Simulation summary

| Formula | Symmetry | Method | Result |
|---|---|---|---|
| Mg3PdIn2 | #65 | r²SCAN | ε″ (interband, 3 eV) 7.1; ε″ (interband, 5 eV) 2.9 |
| Mg3Ag | #194 | r²SCAN | ε″ (interband, 0.5 eV) 41; ε″ (interband, 0.75 eV) 18; ε″ (interband, 1 eV) 28; ε″ (interband, 1.25 eV) 44; ε″ (interband, 1.5 eV) 44; ε″ (interband, 2 eV) 15 |
| Mg2PtGa2 | C2/m | r²SCAN | ε″ (interband, 3 eV) 13; ε″ (interband, 5 eV) 4.8 |
| Pt5CuAg2 | #139 | r²SCAN | ε″ (interband, 3 eV) 11; ε″ (interband, 5 eV) 4.6 |
| Ni3Te2 | #11 | r²SCAN | ε″ (interband, 0.5 eV) 81; ε″ (interband, 0.75 eV) 42; ε″ (interband, 1 eV) 31; ε″ (interband, 1.25 eV) 24; ε″ (interband, 1.5 eV) 21; ε″ (interband, 2 eV) 9.9 |
| CaTaB4 | #191 | r²SCAN | ε″ (interband, 0.5 eV) 3.6; ε″ (interband, 0.75 eV) 5.8; ε″ (interband, 1 eV) 12; ε″ (interband, 1.25 eV) 17; ε″ (interband, 1.5 eV) 20; ε″ (interband, 2 eV) 19 |
| Mg3Rh3Ga | #65 | r²SCAN | ε″ (interband, 0.5 eV) 39; ε″ (interband, 0.75 eV) 26; ε″ (interband, 1 eV) 16; ε″ (interband, 1.25 eV) 16; ε″ (interband, 1.5 eV) 18; ε″ (interband, 2 eV) 16 |
| CuPtS2 | Pmna | r²SCAN | ε″ (interband, 0.5 eV) 5.4; ε″ (interband, 0.75 eV) 3.7; ε″ (interband, 1 eV) 1.6; ε″ (interband, 1.25 eV) 3.6; ε″ (interband, 1.5 eV) 5.8; ε″ (interband, 2 eV) 8.7 |